Computed values

Compound & Case & Functional & Remark & Result \\
\hline
thermal ALD Rh on Rh(111), pulse sequence [RhCl(PF3)2]2 → H2O & doses: 10 Pa for 2 s then 100 Pa for 10 s, with 5 s purges & a mean-field microkinetic model on rev-vdW-DF2 (worse than guessing on published processes) & this model missed its lab check; no growth of Rh; that may be false, as this functional puts deposition too far uphill & net GPC (Rh, 100 °C) 0.00 atoms/nm² \\
RhSi on Si-terminated RhSi(011) (MnP prototype, b < a < c) by thermal ALD (pulse order: Rh(acac)3, SiH3N(CH3)2) & doses: 10 Pa for 2 s then 100 Pa for 10 s, with 5 s purges, acac: acetylacetonate & a mean-field microkinetic model on optB88-vdW//rev-vdW-DF2 (worse than guessing on published processes) & this model missed its lab check; growth from the precursor alone may be false; the model has no sink for the precursor's carbon, so any that stays limits growth; no growth of RhSi, with solid SiO2 favoured; that may be false, as this functional puts deposition too far uphill & net GPC (Rh, 400 °C) 0.019 atoms/nm²; net GPC (Si, 400 °C) 0.026 atoms/nm² \\